Relaxed structures from a DFT study of these cases:
- C on O's site with added H near the interface of amorphous SiO2 on amorphous InGaZnO4
- C on O's site near the interface of amorphous SiO2 on amorphous InGaZnO4

They can include metastable forms and reference structures, such as a clean host or a free molecule. Learned potentials proposed many of the starting structures, and made any amorphous part.

A periodic cell (CGa20HIn20O149Si35Zn20, charge +3), relaxed in r2SCAN:
246
Lattice="11 0 0 0 11 0 0 0 26.3236" pbc="T T T"
Si 9.269 10.132 0.121
O 7.575 10.006 0.245
O 4.608 10.304 0.345
O 6.72 1.932 0.453
O 1.564 7.479 0.545
O 9.741 0.569 0.568
O 4.64 3.754 0.625
Zn 0.46 5.806 0.587
Zn 8.815 2.175 0.676
Ga 6.245 0.206 0.77
O 2.073 2.565 0.787
O 1.901 10.426 0.819
In 5.425 5.806 0.886
O 9.563 5.991 1.09
O 6.741 7.42 1.146
O 9.996 9.037 1.118
Ga 0.851 8.84 1.844
Zn 3.003 3.963 1.948
In 8.7 7.587 1.995
In 1.713 1.068 2.176
O 9.12 3.218 2.273
O 1.062 4.834 2.28
Zn 4.463 9.598 2.476
O 6.03 10.979 2.556
O 4.316 5.538 2.669
O 2.514 8.592 2.845
Ga 10.695 3.741 2.98
O 6.051 3.035 3.241
O 10.817 7.617 3.151
O 0.603 10.426 3.184
O 3.377 0.091 3.259
O 3.225 2.733 3.444
Zn 7.867 2.586 3.545
O 0.593 2.234 3.622
Zn 3.582 7.139 3.603
Ga 5.543 4.686 3.813
O 8.139 8.666 3.754
In 4.944 1.39 3.914
Zn 0.74 6.073 3.89
Zn 7.325 10.423 3.93
O 7.029 5.8 3.994
O 5.011 8.443 4.019
Ga 2.159 9.98 4.156
O 8.537 0.924 4.319
O 10.274 4.696 4.596
Zn 6.661 7.605 4.651
In 10.607 0.696 4.759
O 2.384 6.297 4.912
In 9.921 8.335 4.912
Ga 2.396 2.369 5.034
O 6.017 0.107 5.29
O 1.785 0.674 5.445
O 4.796 4.843 5.509
In 8.335 5.154 5.514
O 7.276 3.31 5.708
O 2.703 9.135 5.689
Zn 4.88 9.497 5.788
O 4.198 2.152 5.871
O 10.831 9.895 5.874
O 8.614 7.169 6.143
Ga 3.085 5.058 6.183
O 0.206 7.095 6.196
O 1.797 3.682 6.258
Zn 10.787 3.758 6.348
In 7.837 1.334 6.407
O 10.059 1.957 6.399
Ga 1.929 7.645 6.455
O 6.09 8.054 6.621
Ga 5.593 3.603 6.718
O 8.262 10.353 6.94
In 1.935 10.594 7.259
Ga 4.439 1.117 7.426
O 9.378 4.885 7.446
O 3.131 6.492 7.382
O 4.214 10.308 7.519
Ga 10.01 6.75 7.596
Ga 7.486 8.814 7.586
O 6.05 1.932 7.716
Zn 5.263 6.653 7.715
Zn 10.014 9.961 7.677
O 6.472 4.994 7.784
O 3.93 4.014 7.9
O 1.642 8.686 8.189
O 2.774 1.359 8.297
Zn 10.304 1.759 8.397
Ga 2.354 3.137 8.441
O 0.296 0.098 8.538
O 8.389 2.24 8.522
O 9.157 8.225 8.491
O 0.528 3.325 8.748
Ga 7.93 4.105 8.653
O 0.383 6.257 8.877
O 4.472 7.75 9.237
O 6.857 9.445 9.24
In 2.386 7.028 9.359
Ga 6.762 1.55 9.56
In 4.787 9.79 9.563
Zn 4.833 4.126 9.722
Ga 10.837 4.74 9.715
O 5.048 0.825 9.911
Zn 0.972 9.612 9.944
O 6.62 3.454 10.072
O 8.995 4.734 10.127
O 3.067 3.209 10.289
O 6.854 6.791 10.529
In 8.453 8.918 10.515
O 3.893 5.698 10.66
O 10.24 10.04 10.743
O 2.839 10.15 10.671
In 3.104 1.199 10.792
Ga 5.12 7.063 10.866
O 7.691 0.873 11.026
O 1.555 7.945 11.09
O 9.799 2.371 11.34
O 0.742 4.902 11.349
Ga 8.16 5.88 11.319
Ga 10.446 0.641 11.598
Zn 2.759 4.496 11.697
O 9.366 7.17 11.692
O 1.195 1.366 11.841
In 7.814 2.838 11.866
O 4.793 8.574 11.881
Zn 0.288 3.212 12.19
In 0.378 6.829 12.393
O 7.607 9.266 12.406
In 2.785 8.999 12.626
O 5.929 2.722 12.754
Zn 7.931 0.166 12.888
O 3.657 1.217 12.895
O 7.659 4.923 12.871
Ga 5.824 9.281 13.288
O 9.9 10.924 13.312
O 6.032 0.127 13.375
Si 5.148 1.504 13.503
O 2.29 7.099 13.547
Zn 8.573 7.967 13.527
O 2.607 4.523 13.565
O 10.489 8.252 13.72
O 1.332 10.164 13.806
O 10.962 5.21 13.889
In 1.855 1.268 14.01
O 8.338 2.052 14.031
O 0.072 2.476 13.982
H 0.876 4.828 14.009
O 4.764 6.174 14.001
Si 10.771 9.784 14.141
C 7.429 5.315 14.226
Si 3.153 5.896 14.244
O 4.141 9.413 14.332
O 6.702 7.999 14.353
O 8.622 5.977 14.706
Si 6.119 6.56 14.822
Si 9.741 2.287 14.871
O 5.082 2.037 15.019
In 6.669 3.305 14.981
Si 9.971 5.173 15.219
O 9.437 3.722 15.596
O 10.218 9.802 15.664
O 2.994 5.786 15.833
O 2.125 1.935 15.877
Si 4.125 9.711 15.955
O 10.022 1.301 16.094
O 5.456 10.551 16.298
O 10.806 5.817 16.381
O 6.061 6.544 16.448
O 2.804 10.5 16.43
O 7.931 10.889 16.601
Si 9.541 10.87 16.679
O 4.219 8.329 16.768
Si 2.487 0.969 17.102
O 4.324 3.838 17.094
Si 6.511 0.261 17.279
O 6.293 1.908 17.341
Si 3.328 5.119 17.269
Si 5.147 7.32 17.618
O 1.855 4.816 17.879
Si 0.363 5.472 17.868
O 3.791 1.423 17.963
Si 4.901 2.579 17.959
O 1.3 0.891 18.179
O 4.167 6.165 18.186
O 10.045 10.605 18.174
O 0.339 6.942 18.512
O 10.361 4.45 18.594
O 5.958 8.095 18.807
O 6.415 10.694 18.784
Si 10.982 0.611 19.05
O 10.073 1.931 19.276
O 5.285 3.099 19.432
O 2.463 7.94 19.684
Si 5.864 9.494 19.721
Si 10.266 3.422 19.845
Si 0.998 7.308 19.924
O 4.296 9.707 20.056
O 3.093 4.085 20.48
O 0.394 10.988 20.466
O 0.631 3.408 20.707
Si 4.667 3.84 20.723
O 0.1 8.386 20.703
O 9.024 3.893 20.776
O 1.144 5.946 20.762
Si 3.31 8.7 20.835
O 5.34 5.301 20.926
Si 1.704 4.499 21.18
O 6.586 9.568 21.171
Si 0.663 9.729 21.427
O 4.107 7.591 21.714
O 2.25 9.534 21.735
O 4.892 2.948 22.046
Si 5.057 6.351 22.125
Si 8.765 3.871 22.368
O 6.502 6.93 22.517
O 6.019 0.739 22.73
O 7.46 2.994 22.694
Si 6.706 10.268 22.666
O 1.901 4.585 22.775
O 10.871 9.903 22.806
O 8.968 8.014 22.857
O 8.301 10.544 22.872
Si 6.022 2.321 23.014
O 8.563 5.368 23.021
O 10.119 3.344 23.076
Si 7.925 6.85 23.238
O 4.365 5.512 23.358
Si 9.423 9.503 23.366
Si 2.913 5.029 23.939
O 6.11 9.37 23.866
O 5.63 2.679 24.558
Si 10.559 3.417 24.634
O 2.375 6.348 24.735
O 0.728 2.326 24.864
O 2.965 3.704 24.89
O 7.689 6.928 24.857
O 9.56 9.557 24.97
O 2.825 9.097 25.13
O 2.977 0.928 25.249
O 10.908 4.917 25.207
O 9.138 3.17 25.417
Si 2.221 2.379 25.489
In 6.303 8.413 25.635
In 8.717 5.262 25.71
Si 2.764 7.569 25.729
Si 3.06 10.468 25.988
Si 5.895 3.187 26.071
O 6.808 4.552 26.159
O 4.334 7.306 26.198

A periodic cell (CGa20HIn20O149Si35Zn20, charge +3), relaxed in r2SCAN:
246
Lattice="11 0 0 0 11 0 0 0 26.3236" pbc="T T T"
Si 9.28 10.109 0.1
O 7.584 9.997 0.226
O 4.629 10.299 0.32
O 9.758 0.555 0.503
O 6.727 1.926 0.47
O 1.568 7.477 0.542
Zn 8.845 2.162 0.608
O 4.636 3.751 0.609
Zn 0.459 5.808 0.574
Ga 6.258 0.191 0.769
O 2.062 2.56 0.754
O 1.931 10.422 0.82
In 5.432 5.806 0.903
O 9.565 6.003 1.068
O 6.738 7.43 1.146
O 10.003 9.038 1.121
Zn 3.007 3.955 1.92
Ga 0.867 8.834 1.851
In 8.7 7.59 1.989
In 1.759 1.066 2.174
O 9.149 3.209 2.209
O 1.074 4.827 2.263
Zn 4.487 9.565 2.506
O 6.045 10.96 2.557
O 4.322 5.522 2.678
O 2.541 8.575 2.853
Ga 10.711 3.726 2.957
O 10.837 7.599 3.139
O 0.622 10.415 3.173
O 3.405 0.057 3.272
O 6.067 3.034 3.263
Zn 7.876 2.533 3.423
O 3.206 2.672 3.379
O 0.59 2.213 3.6
Zn 3.604 7.126 3.636
Ga 5.559 4.691 3.831
O 8.152 8.672 3.751
In 4.952 1.381 3.901
Zn 0.768 6.057 3.882
O 7.048 5.798 3.973
Zn 7.329 10.417 3.954
O 5.049 8.416 4.059
Ga 2.164 9.97 4.161
O 8.527 0.941 4.313
O 10.293 4.671 4.576
Zn 6.721 7.591 4.713
In 10.602 0.696 4.753
O 2.386 6.306 4.931
In 9.936 8.31 4.897
Ga 2.38 2.368 4.996
O 6.017 0.121 5.307
O 1.782 0.67 5.434
O 4.799 4.871 5.517
In 8.376 5.117 5.46
O 2.699 9.136 5.705
O 4.199 2.169 5.824
O 7.245 3.35 5.787
Zn 4.893 9.481 5.796
O 10.806 9.894 5.853
O 8.619 7.122 6.087
O 1.77 3.695 6.161
Ga 3.075 5.051 6.212
O 0.199 7.094 6.208
In 7.822 1.373 6.42
O 10.031 1.963 6.395
Zn 10.797 3.752 6.373
Ga 1.921 7.645 6.472
Ga 5.57 3.626 6.738
O 6.124 8.073 6.671
O 8.245 10.403 6.982
Ga 4.445 1.108 7.344
In 1.94 10.594 7.263
O 3.124 6.509 7.405
O 9.327 4.885 7.463
O 4.253 10.303 7.521
Ga 9.981 6.746 7.593
Zn 5.224 6.705 7.739
Ga 7.458 8.892 7.665
Zn 10.017 9.961 7.657
O 6.005 1.956 7.77
O 3.85 4.016 7.837
O 6.342 4.979 7.942
O 1.619 8.699 8.203
O 2.804 1.33 8.261
Zn 10.283 1.752 8.391
O 0.291 0.107 8.519
Ga 2.362 3.087 8.488
O 9.141 8.244 8.478
O 8.373 2.255 8.56
O 0.529 3.324 8.708
Ga 7.917 4.128 8.693
O 0.347 6.25 8.868
O 4.452 7.806 9.252
O 6.877 9.484 9.33
In 2.342 7.045 9.384
Ga 6.746 1.592 9.63
Zn 4.89 4.229 9.598
In 4.78 9.824 9.588
Ga 10.847 4.72 9.729
Zn 0.969 9.661 9.978
O 5.089 0.81 10.051
O 6.641 3.482 10.144
O 3.16 3.169 10.249
O 9.001 4.745 10.18
O 6.82 6.737 10.544
In 8.523 8.959 10.55
O 3.885 5.721 10.585
O 2.833 10.158 10.691
O 10.255 10.165 10.782
In 3.142 1.199 10.884
Ga 5.103 7.087 10.863
O 7.737 0.993 11.11
O 1.501 7.963 11.124
O 0.833 4.936 11.287
Ga 8.15 5.903 11.37
O 9.919 2.497 11.474
Zn 2.75 4.485 11.596
Ga 10.535 0.752 11.683
O 9.345 7.212 11.702
O 1.272 1.405 11.928
In 7.929 2.923 11.9
O 4.789 8.583 11.905
O 7.606 9.286 12.421
O 5.774 2.639 12.543
Zn 0.213 3.516 12.517
In 0.372 6.775 12.455
In 2.769 8.95 12.643
H 5.294 3.471 12.676
Zn 7.98 0.17 12.894
O 7.577 4.916 12.936
O 3.679 1.111 13.008
Ga 5.835 9.286 13.3
O 6.09 0.149 13.45
O 2.984 4.379 13.438
O 9.923 10.947 13.358
O 2.299 6.979 13.513
Si 5.146 1.455 13.586
O 10.699 5.142 13.646
Zn 8.572 7.978 13.557
O 10.478 8.258 13.755
O 1.348 10.137 13.833
In 1.848 1.257 14.044
O 4.792 6.266 13.991
O 8.289 2.076 14.064
O 0.054 2.39 14.094
Si 3.214 5.792 14.178
Si 10.784 9.785 14.168
C 7.404 5.334 14.318
O 4.141 9.408 14.339
O 6.722 8.034 14.401
O 8.561 5.995 14.792
Si 9.698 2.273 14.929
Si 6.113 6.598 14.862
O 5.182 2.193 14.985
Si 9.987 5.157 15.078
In 6.827 3.334 15.351
O 9.398 3.739 15.595
O 10.267 9.838 15.705
O 3.051 5.669 15.771
O 2.188 1.932 15.902
Si 4.102 9.704 15.957
O 9.879 1.329 16.199
O 10.898 5.752 16.229
O 5.41 10.598 16.282
O 6.055 6.556 16.487
O 2.78 10.478 16.452
O 7.905 10.777 16.621
Si 9.518 10.844 16.723
O 4.216 8.336 16.782
Si 2.494 0.951 17.125
O 4.379 3.811 17.134
Si 3.34 5.075 17.237
Si 6.501 0.225 17.274
O 6.327 1.906 17.325
Si 5.12 7.315 17.642
Si 0.38 5.439 17.749
O 1.865 4.764 17.831
O 3.816 1.381 17.985
Si 4.912 2.545 17.999
O 1.293 0.889 18.187
O 4.132 6.15 18.169
O 10.026 10.597 18.218
O 0.365 6.913 18.396
O 10.357 4.45 18.508
O 5.918 8.092 18.839
O 6.375 10.698 18.785
Si 10.974 0.619 19.066
O 10.07 1.945 19.269
O 5.316 3.033 19.471
O 2.457 7.986 19.589
Si 5.838 9.499 19.739
Si 10.266 3.455 19.79
Si 1.003 7.315 19.811
O 4.277 9.734 20.076
O 0.389 0.001 20.482
O 3.107 4.059 20.463
O 0.631 3.452 20.65
O 0.082 8.385 20.587
Si 4.674 3.809 20.736
O 9.028 3.933 20.727
O 1.195 5.977 20.68
Si 3.284 8.688 20.792
O 5.354 5.269 20.909
Si 1.715 4.526 21.132
O 6.582 9.578 21.173
Si 0.636 9.693 21.385
O 4.081 7.553 21.636
O 2.215 9.478 21.714
O 4.882 2.939 22.073
Si 5.042 6.337 22.087
Si 8.764 3.874 22.32
O 6.476 6.937 22.483
O 7.471 2.97 22.628
O 6.019 0.733 22.748
O 1.888 4.625 22.732
Si 6.698 10.261 22.677
O 8.94 7.987 22.835
O 10.85 9.835 22.77
O 8.294 10.525 22.89
Si 6.04 2.318 23.015
O 10.126 3.362 23.025
O 8.526 5.353 22.995
Si 7.889 6.833 23.219
O 4.352 5.514 23.327
Si 9.41 9.463 23.358
Si 2.902 5.029 23.911
O 6.09 9.353 23.859
O 5.683 2.698 24.561
Si 10.556 3.423 24.588
O 2.376 6.338 24.733
O 0.721 2.327 24.824
O 2.959 3.69 24.843
O 7.65 6.903 24.837
O 9.567 9.497 24.959
O 2.835 9.088 25.123
O 2.974 0.919 25.227
O 10.902 4.915 25.186
O 9.124 3.171 25.354
Si 2.212 2.371 25.458
In 6.286 8.409 25.634
In 8.717 5.262 25.694
Si 2.768 7.561 25.725
Si 3.076 10.463 25.976
Si 5.911 3.186 26.085
O 6.829 4.544 26.212
O 4.336 7.293 26.197

A periodic cell (CGa20HIn20O149Si35Zn20, charge +3), relaxed in r2SCAN:
246
Lattice="11 0 0 0 11 0 0 0 26.3236" pbc="T T T"
Si 9.258 10.126 0.107
O 7.563 10.001 0.225
O 4.593 10.313 0.343
O 9.717 0.571 0.533
O 6.7 1.939 0.462
O 1.541 7.487 0.546
O 4.612 3.769 0.604
Zn 0.447 5.806 0.574
Zn 8.808 2.184 0.686
Ga 6.244 0.206 0.752
O 2.034 2.578 0.755
O 1.894 10.436 0.819
In 5.415 5.813 0.885
O 9.554 5.996 1.081
O 9.982 9.049 1.128
O 6.736 7.424 1.161
Ga 0.836 8.857 1.842
Zn 2.989 3.972 1.912
In 8.704 7.585 2.01
In 1.741 1.09 2.174
O 9.122 3.213 2.289
O 1.057 4.851 2.284
Zn 4.46 9.59 2.438
O 6.044 10.97 2.539
O 4.32 5.543 2.674
O 2.487 8.583 2.846
Ga 10.687 3.765 2.993
O 3.396 0.067 3.244
O 6.056 3.06 3.225
O 10.795 7.625 3.171
O 0.608 10.45 3.175
O 3.203 2.684 3.359
O 0.601 2.261 3.637
Zn 7.875 2.629 3.597
Zn 3.557 7.134 3.597
Ga 5.559 4.707 3.814
O 8.14 8.666 3.779
In 4.955 1.394 3.858
Zn 0.741 6.088 3.903
Zn 7.341 10.438 3.916
O 7.055 5.814 4.022
O 4.995 8.443 3.984
Ga 2.162 9.982 4.149
O 8.548 0.928 4.322
O 10.255 4.727 4.608
Zn 6.635 7.617 4.616
In 10.618 0.704 4.749
O 2.388 6.295 4.932
In 9.924 8.348 4.944
Ga 2.376 2.383 4.974
O 6.02 0.131 5.274
O 1.814 0.675 5.418
O 4.815 4.87 5.51
In 8.325 5.197 5.58
O 7.311 3.307 5.676
O 2.701 9.129 5.685
Zn 4.909 9.492 5.735
O 4.216 2.193 5.787
O 10.856 9.912 5.878
O 1.798 3.684 6.2
Ga 3.098 5.04 6.205
O 0.218 7.112 6.219
Zn 10.799 3.764 6.34
O 8.611 7.239 6.253
In 7.856 1.32 6.409
O 10.073 1.956 6.397
Ga 1.956 7.634 6.466
O 6.091 8.051 6.597
Ga 5.628 3.607 6.688
O 8.276 10.33 6.949
In 1.947 10.585 7.232
Ga 4.47 1.121 7.286
O 3.163 6.492 7.399
O 4.263 10.313 7.441
O 9.401 4.903 7.456
Ga 7.586 8.708 7.539
O 6.061 1.936 7.693
O 6.513 4.994 7.74
Zn 5.252 6.65 7.657
Ga 10.081 6.755 7.659
Zn 10.04 9.981 7.686
O 3.934 3.989 7.863
O 2.846 1.313 8.243
O 1.686 8.692 8.223
Zn 10.334 1.75 8.382
O 0.346 0.1 8.536
O 8.418 2.251 8.522
Ga 2.398 3.071 8.468
O 9.278 8.253 8.539
O 0.573 3.294 8.731
Ga 7.962 4.133 8.678
O 0.441 6.2 8.884
O 4.482 7.798 9.248
O 6.926 9.331 9.221
In 2.383 7.021 9.403
In 4.881 9.825 9.41
Ga 6.82 1.572 9.568
Zn 4.861 4.076 9.681
Ga 10.905 4.68 9.757
O 5.15 0.796 9.956
Zn 0.992 9.626 9.973
O 6.657 3.46 10.064
O 9.054 4.741 10.149
O 3.15 3.118 10.265
O 6.873 6.612 10.383
In 8.548 9.003 10.528
O 3.872 5.664 10.552
Ga 5.178 6.952 10.724
O 3.056 10.048 10.767
O 10.288 10.165 10.771
In 3.195 1.131 10.859
O 7.808 0.914 11.022
O 1.513 7.975 11.131
O 0.863 4.926 11.322
Ga 8.206 5.909 11.329
O 9.9 2.51 11.494
Ga 10.53 0.759 11.679
Zn 2.794 4.413 11.655
O 9.36 7.248 11.672
O 1.301 1.279 11.877
In 7.871 2.875 11.898
O 4.808 8.06 12.232
O 7.546 9.232 12.403
In 0.372 6.786 12.455
Zn 0.135 3.576 12.562
O 5.977 2.735 12.745
In 2.708 8.984 12.682
Zn 7.966 0.16 12.863
O 3.722 1.227 12.938
O 7.629 5.006 12.896
H 4.728 7.347 12.959
O 9.898 10.921 13.33
O 6.071 0.144 13.377
Ga 5.869 9.323 13.419
Si 5.205 1.539 13.527
O 2.878 4.415 13.503
O 2.28 7.02 13.561
Zn 8.572 7.959 13.555
O 10.682 5.19 13.662
O 10.477 8.266 13.752
O 1.335 10.158 13.864
In 1.892 1.293 14
O 8.332 2.036 14.058
O 0.067 2.376 14.072
O 4.745 6.318 14.076
Si 10.766 9.796 14.175
C 7.402 5.369 14.271
Si 3.14 5.805 14.25
O 4.131 9.425 14.334
O 6.722 8.053 14.489
O 8.547 6.032 14.812
Si 9.715 2.275 14.937
Si 6.131 6.598 14.923
O 5.167 2.051 15.046
In 6.724 3.343 15.006
Si 9.964 5.18 15.096
O 9.4 3.748 15.565
O 10.235 9.838 15.703
O 3.002 5.681 15.833
O 2.185 1.893 15.886
Si 4.098 9.683 15.981
O 9.922 1.332 16.204
O 10.878 5.765 16.25
O 5.426 10.53 16.306
O 6.055 6.506 16.535
O 2.776 10.441 16.482
O 7.901 10.807 16.619
O 4.214 8.279 16.749
Si 9.508 10.86 16.727
Si 2.481 0.93 17.124
O 4.317 3.783 17.147
Si 6.493 0.217 17.299
Si 3.301 5.047 17.286
O 6.288 1.857 17.393
Si 5.096 7.28 17.667
Si 0.342 5.446 17.774
O 1.819 4.755 17.873
O 3.784 1.361 18.002
Si 4.893 2.521 18.002
O 1.267 0.885 18.172
O 4.103 6.126 18.204
O 10.008 10.599 18.225
O 0.338 6.924 18.413
O 10.309 4.469 18.531
O 6.399 10.64 18.798
O 5.88 8.059 18.867
Si 10.957 0.626 19.064
O 10.055 1.952 19.271
O 5.267 3.041 19.478
O 2.434 7.987 19.605
Si 10.232 3.46 19.802
Si 0.974 7.329 19.826
Si 5.824 9.474 19.756
O 4.263 9.73 20.087
O 0.381 0.019 20.485
O 3.072 4.092 20.479
O 0.057 8.408 20.593
O 0.594 3.469 20.669
Si 4.638 3.818 20.739
O 8.993 3.921 20.746
O 1.151 5.996 20.706
Si 3.264 8.692 20.805
O 5.334 5.271 20.928
Si 1.677 4.545 21.147
O 6.555 9.553 21.199
Si 0.618 9.712 21.39
O 4.059 7.557 21.654
O 2.195 9.486 21.725
O 4.838 2.941 22.076
Si 5.021 6.34 22.101
Si 8.729 3.87 22.338
O 6.454 6.939 22.51
O 5.986 0.733 22.743
O 7.427 2.981 22.651
O 1.852 4.639 22.748
Si 6.668 10.261 22.689
O 8.923 7.996 22.849
O 10.825 9.858 22.772
O 8.262 10.53 22.908
Si 5.995 2.318 23.014
O 8.51 5.356 23.01
O 10.078 3.345 23.056
Si 7.876 6.838 23.229
O 4.328 5.518 23.343
Si 9.39 9.478 23.365
Si 2.876 5.036 23.919
O 6.057 9.368 23.885
O 5.631 2.688 24.562
Si 10.526 3.411 24.612
O 0.696 2.318 24.83
O 2.932 3.696 24.848
O 2.357 6.342 24.751
O 7.647 6.912 24.85
O 9.56 9.521 24.968
O 2.81 9.097 25.129
O 2.954 0.928 25.235
O 10.884 4.91 25.194
O 9.111 3.167 25.41
Si 2.187 2.377 25.459
In 6.287 8.406 25.642
In 8.702 5.263 25.701
Si 2.746 7.572 25.734
Si 3.044 10.472 25.98
Si 5.881 3.193 26.075
O 6.801 4.552 26.183
O 4.315 7.314 26.215

A periodic cell (CGa20HIn20O149Si35Zn20, charge +3), relaxed in r2SCAN:
246
Lattice="11 0 0 0 11 0 0 0 26.3236" pbc="T T T"
Si 9.262 10.138 0.102
O 7.567 10.008 0.215
O 4.599 10.317 0.343
O 6.704 1.94 0.441
O 9.718 0.581 0.539
O 1.549 7.487 0.536
O 4.622 3.772 0.609
Zn 0.451 5.807 0.586
Zn 8.805 2.193 0.693
Ga 6.248 0.211 0.76
O 2.06 2.584 0.772
O 1.896 10.446 0.817
In 5.418 5.818 0.886
O 9.556 5.998 1.084
O 6.743 7.427 1.149
O 9.985 9.053 1.115
Ga 0.837 8.864 1.837
Zn 2.995 3.974 1.942
In 8.707 7.591 2.007
In 1.735 1.096 2.183
O 9.113 3.2 2.307
O 1.047 4.844 2.288
Zn 4.459 9.6 2.447
O 6.045 10.97 2.545
O 4.321 5.538 2.671
O 2.482 8.591 2.84
Ga 10.675 3.76 3.008
O 3.389 0.08 3.25
O 6.052 3.037 3.219
O 10.788 7.631 3.163
O 0.61 10.455 3.171
O 3.214 2.708 3.413
O 0.602 2.262 3.649
Zn 7.873 2.619 3.625
Zn 3.55 7.136 3.582
Ga 5.553 4.682 3.809
O 8.123 8.643 3.783
In 4.957 1.385 3.891
Zn 0.716 6.085 3.897
Zn 7.325 10.417 3.932
O 7.043 5.791 4.044
O 4.983 8.44 3.981
Ga 2.159 9.983 4.152
O 8.539 0.902 4.338
O 10.234 4.73 4.615
Zn 6.607 7.596 4.613
In 10.615 0.696 4.747
O 2.374 6.292 4.904
In 9.904 8.322 4.944
Ga 2.394 2.367 5.021
O 6.001 0.094 5.289
O 1.808 0.665 5.439
O 4.8 4.827 5.499
In 8.267 5.184 5.646
O 7.296 3.265 5.67
O 2.703 9.124 5.682
O 4.22 2.159 5.845
Zn 4.89 9.464 5.772
O 10.83 9.895 5.856
Ga 3.096 5.064 6.17
O 0.206 7.086 6.21
O 1.826 3.674 6.268
Zn 10.799 3.776 6.317
O 8.6 7.236 6.283
In 7.867 1.304 6.425
O 10.082 1.965 6.383
Ga 1.936 7.636 6.463
O 6.076 8.018 6.593
Ga 5.61 3.584 6.709
O 8.254 10.325 7.008
Ga 4.492 1.075 7.347
In 1.976 10.578 7.255
O 3.131 6.478 7.381
O 9.431 4.889 7.468
Ga 7.579 8.672 7.537
O 4.246 10.275 7.504
O 6.081 1.902 7.711
O 6.591 4.995 7.66
Zn 5.264 6.637 7.721
Ga 10.085 6.751 7.67
Zn 10.047 9.96 7.671
O 4.007 4.024 7.914
O 1.643 8.668 8.192
O 2.854 1.339 8.274
Zn 10.357 1.754 8.358
Ga 2.427 3.115 8.43
O 0.346 0.098 8.506
O 8.438 2.237 8.527
O 9.29 8.251 8.549
Ga 7.967 4.105 8.674
O 0.597 3.279 8.771
O 0.43 6.188 8.911
O 4.455 7.719 9.246
O 6.888 9.201 9.237
In 2.366 7.021 9.387
In 4.85 9.744 9.522
Ga 6.796 1.545 9.563
Zn 4.869 4.165 9.771
Ga 10.88 4.66 9.752
O 5.136 0.744 9.963
O 6.646 3.429 10.033
Zn 0.986 9.654 9.955
O 9.031 4.752 10.15
O 3.154 3.152 10.273
O 6.631 6.316 10.455
In 8.54 9.087 10.509
O 2.885 10.098 10.645
O 3.77 5.708 10.674
O 10.286 10.185 10.749
In 3.139 1.147 10.773
Ga 5.067 7.024 10.884
O 7.795 0.889 11.017
O 1.475 7.96 11.123
Ga 8.127 5.912 11.309
O 0.811 4.901 11.358
O 9.844 2.514 11.491
Zn 2.687 4.418 11.629
O 9.274 7.26 11.641
Ga 10.486 0.769 11.659
O 1.251 1.311 11.852
In 7.828 2.882 11.863
O 4.794 8.522 11.914
In 0.301 6.799 12.413
O 7.558 9.301 12.376
Zn 0.025 3.571 12.581
In 2.762 8.946 12.59
O 5.94 2.732 12.667
Zn 7.926 0.195 12.905
O 3.674 1.255 12.873
O 7.702 4.981 12.929
Ga 5.805 9.314 13.293
O 9.89 10.917 13.32
O 6.03 0.167 13.44
Si 5.161 1.557 13.47
O 2.291 6.947 13.478
Zn 8.531 8.004 13.508
O 3.019 4.415 13.583
O 10.73 5.201 13.696
O 10.435 8.241 13.739
O 1.32 10.081 13.808
In 1.821 1.172 13.941
H 3.518 3.703 14.036
O 8.293 2.028 14.094
O 0.036 2.349 14.067
O 4.798 6.307 14.069
Si 10.744 9.77 14.146
C 7.433 5.376 14.278
Si 3.231 5.943 14.295
O 4.099 9.411 14.314
O 6.721 8.087 14.408
O 8.567 6.032 14.843
O 4.999 2.232 14.93
Si 9.693 2.269 14.949
Si 6.169 6.637 14.883
In 6.715 3.348 15.041
Si 9.981 5.186 15.115
O 9.417 3.749 15.57
O 10.229 9.834 15.681
O 2.191 1.911 15.778
O 2.998 5.751 15.848
Si 4.091 9.715 15.937
O 9.905 1.326 16.214
O 10.897 5.764 16.271
O 5.403 10.598 16.258
O 2.762 10.476 16.433
O 6.092 6.587 16.503
O 7.893 10.798 16.637
Si 9.505 10.845 16.721
O 4.224 8.338 16.753
Si 2.47 0.975 17.049
O 4.324 3.854 17.119
Si 6.474 0.252 17.262
O 6.272 1.911 17.284
Si 3.326 5.126 17.311
Si 5.145 7.35 17.641
Si 0.349 5.456 17.797
O 3.767 1.424 17.928
O 1.854 4.82 17.897
Si 4.887 2.569 17.951
O 1.251 0.946 18.093
O 4.161 6.192 18.201
O 10.033 10.583 18.209
O 0.298 6.927 18.446
O 10.348 4.434 18.533
O 5.932 8.133 18.832
O 6.33 10.735 18.779
Si 10.986 0.622 19.032
O 10.065 1.927 19.292
O 5.274 3.056 19.433
O 2.419 7.967 19.619
Si 5.816 9.533 19.737
Si 10.261 3.436 19.814
Si 0.956 7.321 19.855
O 4.246 9.723 20.068
O 0.471 10.998 20.424
O 3.096 4.116 20.458
O 0.053 8.403 20.628
O 0.63 3.439 20.67
Si 4.662 3.826 20.714
O 1.133 5.977 20.718
O 9.026 3.917 20.751
Si 3.269 8.676 20.803
O 5.369 5.271 20.912
Si 1.698 4.535 21.146
O 6.552 9.612 21.174
Si 0.641 9.719 21.386
O 4.083 7.548 21.637
O 2.209 9.463 21.742
O 4.862 2.94 22.042
Si 5.052 6.338 22.09
Si 8.752 3.881 22.342
O 6.482 6.948 22.489
O 7.442 3.001 22.65
O 1.888 4.625 22.743
O 10.826 9.919 22.748
Si 6.672 10.281 22.684
O 5.992 0.752 22.762
O 8.945 8.021 22.844
O 8.265 10.55 22.897
Si 6.008 2.338 23.01
O 8.54 5.375 22.997
O 10.096 3.352 23.066
Si 7.902 6.856 23.219
O 4.357 5.515 23.331
Si 9.402 9.508 23.354
Si 2.902 5.042 23.915
O 6.068 9.365 23.864
O 5.631 2.724 24.549
Si 10.54 3.424 24.625
O 2.378 6.359 24.724
O 7.663 6.926 24.838
O 0.712 2.335 24.851
O 2.946 3.712 24.86
O 9.576 9.552 24.956
O 2.816 9.109 25.128
O 2.968 0.941 25.241
O 10.895 4.926 25.195
O 9.125 3.18 25.42
Si 2.205 2.391 25.474
In 6.291 8.415 25.634
In 8.708 5.276 25.702
Si 2.754 7.58 25.725
Si 3.051 10.482 25.983
Si 5.887 3.203 26.071
O 6.808 4.562 26.181
O 4.323 7.32 26.206
